Calculated properties

1. NaLaTi₂O₆(011̄8) (R32): r2SCAN γ_surf 1.16 J/m^2
2. NaLuF₄ (P3): r2SCAN mass density 6.56 g cm⁻³, formation energy with respect to competing phases -41 meV atom⁻¹, cohesive energy 5.44 eV per atom